[r2SCAN] intermetallic MgLaCu2, (10-10)-oriented film, approximately 8 Å thick, with Au on the outermost Cu sites: density of states within about 0.2 eV of the Fermi level = 0.633 states/eV per atom
[PBEsol] tetragonal Zn2OSe (space group I-42d, No. 122): shear modulus (Hill average) = 32.72 GPa, Young's modulus (Hill average) = 88.20 GPa, elastic constant C11 = 119.2 GPa, elastic constant C12 = 81.50 GPa, elastic constant C13 = 85.85 GPa
[BEEF-vdW] tetragonal intermetallic Ti3Fe2In (space group P4/mmm, No. 123): volume = 15.2 Å³ per atom
[DD-RSH-CAM] tetragonal cadmium zinc selenide (CdZn2Se3) (space group I-4m2, No. 119), neutral Cd self-interstitial, 30 atoms per supercell: calculated gap between filled and empty levels = 1.278 eV